When the second transition state in the aqueous cleavage of the Si-B bond of SiH2(OH)-BH3⁻ (a cluster model of boron-doped silicon) by F⁻ (3 further explicit waters, etchant at 1 mol/L, direct path with no adduct; at this point: Si-F forms and Si-B breaks) is calculated with ωB97M-V/SMD//B3LYP-D4 (remark: continuum solvation is poor at so high a charge), the Wiberg bond order (WBO) of the silicon–boron bond to the leaving group is 0.22, the IAO-derived charge of the silicon center is 1.24 e, the charge of the departing B atom in the intrinsic atomic orbital basis is -0.34 e and the WBI of the forming Si–F bond is 0.07.